At the scalar-relativistic PBE0 level, an isolated pair of neutral B and Ba atoms (lowest electronic state found, head-on collision, by centre-of-mass energy) (remark: not checked against measurements) shows a distance of closest approach (at 1 eV) of 1.812 Å, a distance of closest approach (at 3 eV) of 1.667 Å, a distance of closest approach (at 10 eV) of 1.426 Å, a distance of closest approach (at 30 eV) of 1.174 Å, a distance of closest approach (at 100 eV) of 0.886 Å and a distance of closest approach (at 300 eV) of 0.635 Å. At the binary-encounter-Bethe (BEB) theory on Hartree-Fock orbitals with an ωB97M-V threshold level, gaseous MoF5(OH) (name: pentafluoro(hydroxo)molybdenum) (remark: not checked against measurements; Hartree-Fock's electronic state may differ from DFT's) shows an electron-impact ionization rate coefficient (Maxwellian electrons, kT = 2 eV) of 1.2e-17 m³/s, an electron-impact ionization rate coefficient (Maxwellian electrons, kT = 3 eV) of 2.3e-16 m³/s, an electron-impact ionization rate coefficient (Maxwellian electrons, kT = 5 eV) of 3.3e-15 m³/s and an electron-impact ionization rate coefficient (Maxwellian electrons, kT = 10 eV) of 3.1e-14 m³/s. At the HSE06 on r2SCAN+rVV10 geometries level, an anti-aligned PtSe2 bilayer in the AbC AcB registry (with -4% biaxial strain applied, stacking notation starts at the bottom, capitals mark anions) (remark: not checked against measurements) shows a mean electrostatic potential at the upper layer's atoms minus the lower's of 58.4 mV. At the ωB97M-V//ωB97X-D3(BJ) level, the gas-phase dissociation SbH2(OMe)⁺ → SbH(OMe)⁺ + H (remark: not checked against measurements) shows a dissociation energy at 0 K of 1.43 eV. According to DFT (r2SCAN), an O vacancy holding one H (charge 0; as H on metal; the missing O was bonded to 1 In, 2 Ga and 1 Zn; nearest metals In at 1.8 Å, Ga at 2.0 Å, Zn at 2.2 Å, Ga at 2.5 Å and Ga at 3.5 Å) in amorphous multicomponent oxide with In, Ga and Zn cations in a mole ratio of 3:2:1 (remark: not checked against measurements; a learned potential made the glass; it may ionize in a larger cell; this form is never the stable one in HSE06) has a standard deviation of the whole ESR pattern from In, Ga and H hyperfine splittings of 141.4 mT, a standard deviation of the whole ESR pattern from In, Ga and H hyperfine splittings (without the nucleus that adds most) of 50.4 mT and a participation ratio of the spin (as a share of a cell of about 170 atoms) of 0.054. At the optB88-vdW//r2SCAN+rVV10 level, Si2Cl6 adsorbed on a full inhibitor layer of butanethiol (bound by BuSH → C4H9* + S* + ½ H2; 2.7 per nm²) on bare tungsten(110) (1.48 nm² supercell) (remark: not checked against measurements) shows a molecular adsorption energy (negative if bound) of -0.86 eV. According to ωB97X-D3(BJ), gaseous MoCp(CO)⁺ (triplet, cation of: carbonyl(cyclopentadienyl)molybdenum) has a zero-point energy of 2.537 eV. According to DFT (PBEsol), Al_5 cluster on monolayer WSe2 (most favorable adsorption geometry found, cluster unreacted with the surface) (remark: the same calculation in r2SCAN+rVV10 missed its lab check) has a binding energy per atom against isolated adatoms (positive if bound) of 1.01 eV, an energy to detach one atom as an isolated adatom of 1.36 eV, an energy per atom relative to the bulk metal of 1.56 eV, a binding energy per atom against free atoms (positive if bound) of 2.25 eV and an energy to split into adsorbed clusters of 3 and 2 atoms of 2.70 eV. At the scalar-relativistic r2SCAN level, a free pair of neutral argon and germanium atoms (lowest-lying electronic state obtained) shows a highest occupied orbital energy (1.8 Å apart) of -3.89 eV, a highest occupied orbital energy (2 Å apart) of -4.03 eV, a highest occupied orbital energy (2.2 Å apart) of -4.17 eV, a highest occupied orbital energy (2.4 Å apart) of -4.29 eV, a highest occupied orbital energy (2.6 Å apart) of -4.40 eV and a highest occupied orbital energy (2.8 Å apart) of -4.48 eV. According to CCSD(T)//ωB97X-D3(BJ), the EI fragmentation pathway IF + e⁻ → I⁺ + F + 2e⁻ (gas phase) (remark: not checked against measurements) has a thermochemical threshold energy at 0 K of 12.96 eV. At the DFT (r2SCAN) level, an O atom (bonded to 2 Ga and 1 Zn; 3.00 Å from the defect) at an O vacancy (charge 0; the missing O was bonded to 2 In and 1 Ga; nearest metals Ga at 1.6 Å, In at 1.7 Å, In at 2.2 Å, Zn at 3.8 Å and In at 3.9 Å) in amorphous multicomponent oxide with In, Ga and Zn cations in a mole ratio of 2:1:1 (remark: not checked against measurements; a learned potential made the glass; with the core hole its sign may differ) shows an initial-state O 1s binding-energy shift (relative to its element's mean in the defect-free film) of 0.31 eV and an initial-state O 1s binding-energy shift (relative to the same atom without the defect) of -0.04 eV. At the ωB97M-V/SMD//B3LYP-D4 level, the fourth intermediate in the aqueous cleavage of the Si-N bond of Si(CH3)(NH2)2-NHSiH3 (a cluster model of SiCN) by HF (3 further explicit waters, etchant at 1 mol/L, associative path; at this point: adduct) shows a Si-N Wiberg bond order (bond to the leaving group) of 0.64, an intrinsic atomic orbital charge on the central Si of 1.68 e and an intrinsic atomic orbital charge on the leaving N of -1.19 e. According to ωB97M-V/SMD//B3LYP-D4, the second transition state in the aqueous cleavage of the Si-O bond of Si(OH)3-OGa(OH)2(H2O) (a cluster model of a silicate of Ga) by F⁻ (3 further explicit waters, etchant at 1 mol/L, associative path; at this point: Si-O breaks) has a Si-O Wiberg bond order (bond to the leaving group) of 0.22, an intrinsic atomic orbital charge on the central Si of 1.94 e and an intrinsic atomic orbital charge on the leaving O of -0.87 e. According to B3LYP-D4/C-PCM with no outer waters, the aqueous species RuF(H2O)5²⁺ (oct., spin mult. 2) has a highest harmonic wavenumber of 3784 cm-1. According to transition-state theory on PBE0-D3(BJ), the gas-phase reaction Hf(OtBu)4 + HF → HfF(OtBu)3 + tBuOH (remark: not checked against measurements; the saddle lies below the separated products; the reactants first form a complex; the barrier from the reactants' complex may be much higher) has a log10 of the rate per molecule in s⁻¹ under 100 Pa of the co-reactant (200 °C) of 5.7, a log10 of the rate per molecule in s⁻¹ under 100 Pa of the co-reactant (300 °C) of 4.8 and a log10 of the rate per molecule in s⁻¹ under 100 Pa of the co-reactant (400 °C) of 4.2. At the LAK on r2SCAN geometries level, an O atom (bonded to 1 In and 3 Zn; 3.52 Å from the defect) at an O vacancy (charge +2; the missing O was bonded to 1 In and 2 Zn; nearest metals In at 2.3 Å, Zn at 2.6 Å, Zn at 2.9 Å, Zn at 2.9 Å and Zn at 3.1 Å) in amorphous In-Ga-Zn oxide (In:Ga:Zn = 1:3:6) (remark: such values missed their lab check; a learned potential made the glass; the sign means little, as η is near 1) shows a quadrupole coupling C_Q of ¹⁷O of -1.58 MHz. At the DFT (r2SCAN) level, t-phase Hf0.5Zr0.5O2 (P42/nmc) with 6.25% Er (cation-site basis) and 1.56% compensating O vacancies (O-site basis) (epitaxially strained to the (111) plane of the polar phase at -2% biaxial strain, in its own lowest-energy orientation, single Hf15Zr15Er2O63 SQS) (remark: the same calculation in r2SCAN+rVV10 missed its lab check; the tetragonal cell is distorted, and is tetragonal only on average) shows a mean static permittivity (at fixed strain) of 34.8, a static permittivity normal to the film (at fixed strain, with its fourfold axis at about 55° to the film's normal) of 36.6, a lowest principal static permittivity (at fixed strain) of 19.5, a middle principal static permittivity (at fixed strain) of 41.0 and a highest principal static permittivity (at fixed strain) of 43.7. At the DFT (r2SCAN) level, hexagonal GaN (P63mc) with Sn substituting for 6.25% of the Ga atoms (2.7×10²¹ cm⁻³) (periodic dopants in the neutral charge state, lattice vectors of the r2SCAN-relaxed undoped host) (remark: the same calculation in HSE06 missed its lab check) shows a change from spin-orbit coupling in the optical effective mass (undoped host with as many electrons in rigid bands) of 0.0 %. At the rev-vdW-DF2 level, the band of the Si-H stretch of SiH bonded to three Si (one mode per cell) at the reacting site before the step H* + H* → H2(g) (at neighbouring atoms of two dimers in one row (Si-H and Ge-H)) on otherwise unpassivated Si(001)-2×1 surface (cell area 2.4 nm²) (remark: not checked against measurements) shows an infrared intensity (per cell, field normal to the surface) of 14 km/mol. According to r2SCAN on r2SCAN+rVV10 geometries, an unsupported (111) nanosheet comprising 5 cationic layers of m-Hf0.5Zr0.5O2 (P21/c) (alternating Hf/Zr layers, coverage of 6 H2O per 49 Å² surface cell on each side) (remark: the same calculation in r2SCAN+rVV10 missed its lab check) has a surface energy (mean of both faces, relative to the crystal and free H2O at 0 K) of -0.63 J/m2 and an energy change from the bare film (per H2O taken up, negative if favorable) of -1.041 eV. According to DFT (r2SCAN), an O vacancy holding one H (charge 0; as H on metal; the missing O was bonded to 2 In and 1 Ga; nearest metals Ga at 1.8 Å, In at 2.0 Å, In at 3.0 Å, Zn at 3.1 Å and In at 3.8 Å) in low-density a-InGaZnO4 model with ρ = 4.75 g·cm⁻³ (remark: not checked against measurements; a learned potential made the glass; this form is never the stable one in HSE06) has a standard deviation of the whole ESR pattern from In, Ga and H hyperfine splittings of 663.5 mT, a standard deviation of the whole ESR pattern from In, Ga and H hyperfine splittings (without the nucleus that adds most) of 2.7 mT and a participation ratio of the spin (as a share of a cell of about 170 atoms) of 0.020. At the r2SCAN-D4//PBE0-D3(BJ) level, the gas-phase reaction SiCl3OH → SiCl2O + HCl (remark: not checked against measurements) shows a reaction enthalpy at 298 K of 280.5 kJ/mol. According to B2GP-PLYP-D3(BJ)//ωB97X-D3(BJ), the gas-phase dissociative ionization e⁻ + Hf(NMe2) → Hf⁺ + NMe2 + 2 e⁻ (remark: not checked against measurements; an atom's spin-orbit lowering may be too small) has a thermochemical threshold energy at 0 K of 10.53 eV. According to transition-state theory on rev-vdW-DF2//r2SCAN+rVV10, the reaction FC6H4NH2 → C6H5FN* + H* (by N-H scission, opening one of the surface's Si-N bonds) on non-crystalline Si3N4 with 4.3 surface NH2 and 4.3 surface NH per square nanometer (1.16 nm² supercell, gas pressure 10 Pa) (remark: this method missed its lab check on sticking probabilities; a lower path may exist; its edge-sharing tetrahedra may be unusually reactive; one patch of a glass that a learned potential made; the adsorbed and transition states count from slightly different forms of the surface; the slab has a lower form) has a Arrhenius activation energy of the reaction from the adsorbed state (250 °C) of 1.42 eV, a log10 of the rate constant of the reaction from the adsorbed state in s⁻¹ (250 °C) of -1.6 and a log10 of the forward rate per site in s⁻¹, ignoring the reverse reaction (250 °C) of -7.8. At the PBEsol ΔSCF on r2SCAN+rVV10 geometries level, a surface Hf atom (bonded to 3 O and 4 F; 2.7 Å below the surface's top heavy atom) of amorphous HfO2 bearing 6.7 fluorine atoms per square nanometer (remark: its lab check passed, but had no case like this; one small patch, and a learned potential made the glass; the surface is metastable, as it has a lower form; less sure for a transition metal in a compound) shows a core-level Hf 4f7/2 binding-energy shift (relative to the substrate's own line) of 0.93 eV. According to a collision-limit estimate on ωB97M(2)//PBE0-D3(BJ), the gas-phase reaction SiCl3(O2CH) → SiCl3 + O2CH (remark: not checked against measurements) has a log10 of an upper bound on the high-pressure rate constant in s⁻¹ (200 °C) of -35.2, a log10 of an upper bound on the high-pressure rate constant in s⁻¹ (300 °C) of -25.7 and a log10 of an upper bound on the high-pressure rate constant in s⁻¹ (400 °C) of -19.0. According to HSE06-D3(BJ)//r2SCAN+rVV10, the reaction H* + H* → H2(g) (recombinative desorption) at neighbouring atoms of two dimers in one row (Si-H and Si-H) on H-covered Si0.5Ge0.5(001)-2×1 (2.46 nm² cell) (remark: r2SCAN+rVV10 missed its lab check on barriers; one random arrangement of the alloy) has an activation barrier of 2.34 eV, a reverse barrier (from the adsorbed products) of 0.05 eV and an overall barrier (largest rise from any state to a later one, desorption included) of 2.36 eV. According to r2SCAN on r2SCAN+rVV10 geometries, a Hf atom (in C11H24HfN3; bonded to 3 N and 5 C, and to O of the surface) of reacted HfCp(NMe2)3 (turned into C11H24HfN3 (with H from the slab, on O)) on hydroxylated monoclinic ZrO2(-111), with 4.5 bridging OH per nm² (coverage 0.75 per nm²) (remark: other products may be lower) has a Bader charge of Hf (ground state) of 2.37 e, a Bader charge of Hf (with the core hole, counting its charge) of 2.34 e and an adsorbate's gain of Bader electrons with the core hole (which overstates the charge transfer) of 0.17. According to optB88-vdW//rev-vdW-DF2, the (101) surface of ZrAl3 in I4/mmm (outer planes as cut: Al/Al/Zr/Al at depths of 0.0/0.5/1.0/1.5 Å, axes: 4.0 × 4.0 × 17.3 Å) (remark: not checked against measurements) has a surface energy (at mid-range chemical potentials) of 1.65 J/m2. At the DFT (PBEsol) level, a Zr_{Ga} center in zinc-blende AsGa (in the q = +1 charge state) (remark: from a small supercell, whose images affect the defect strongly) shows a distance from Zr to As (the 4 nearest As) of 2.58 Å and a stretching force constant between Zr and As (the 4 nearest As) of 8.1 eV/Å². At the LAK level, N5Nb4 in I4/m (r2SCAN lattice parameters and atomic positions) shows a mean Fermi velocity of 7.86 ×10⁵ m/s. At the PBEsol ΔSCF on r2SCAN+rVV10 geometries level, a surface Ti atom (bonded to 6 O, and to F of the adsorbate; 1.5 Å below the adsorbate-free surface's top heavy atom) beside reacted F2 (split into 2 × F (on Ti)) on bare anatase TiO2(101) (coverage 0.86 per nm²) (remark: its lab check passed, but had no case like this; its calibration, in a metal, may not carry over; other products may be lower; less sure for a transition metal in a compound) shows a core-level Ti 2p3/2 binding energy (from the vacuum level of the adsorbate-free surface, calibrated to one measured line) of 463.25 eV.